Simulation summary

r2SCAN+rVV10 gives a surface Al atom (bonded to 6 Ni and 2 Al, and to F and N of the adsorbate; 0.3 Å above the adsorbate-free surface's top heavy atom) beside reacted NF3 (split into N (on Al and Ni) and 3 × F (on Al)) on pristine NiAl(110) (coverage 1.08 per nm²) (remark: other products may be lower) a smallest bond length d(Al–Ni) of 2.60 Å, an Al-Ni bond length (max) of 2.79 Å, a smallest bonded Al–Al distance of 3.00 Å, an Al-Al bond length (max) of 3.01 Å, a d(Al–F_ads) of 1.67 Å and a d(Al–N_ads) of 1.95 Å.